Computed values

the reaction BH3* + Cl* → BH2* + HCl* on Rh(111) by RPBE//rev-vdW-DF2 (remark: not checked against measurements) → reaction energy with each species adsorbed separately 1.12 eV